Computed values

Calculations on the reaction As4(g) → As4* (adsorption of a growth species) on clean InAs(110) surface (surface cell area 1.57 nm²) with rev-vdW-DF2//r²SCAN+rVV10 (remark: not checked against measurements) yield an energy change on adsorption ΔE of -0.73 eV.